BiSeO (I4/mmm) | DFT-r2SCAN (remark: without LO-TO splitting) | top zone-centre optical mode 398 cm^-1
Al2B4N3P3 (C222) | DFT-r2SCAN (remark: without LO-TO splitting) | top zone-centre optical mode 899 cm^-1
CH4 (I-43m), under an applied pressure of 2 GPa | HSE06+D3 (remark: without LO-TO splitting) | top zone-centre optical mode 3194 cm^-1
Cd2Zn4SeTe5 (P3m1) | DFT-PBEsol (remark: without LO-TO splitting) | top zone-centre optical mode 218 cm^-1